Calculated properties

[r²SCAN] orthorhombic Cu₉Ni₂Y₃ (Immm): mean atomic volume = 15.2 Å³ per atom